Simulation summary

compound & space group & case & functional & surface energy [J/m²] \\
\hline
(10$\bar{1}$0)-oriented trigonal ZnCaO$_{2}$ surface & P3$_{1}$21, No. 152 & 6.3 Å film & r2SCAN+D3(BJ) & 1.26 \\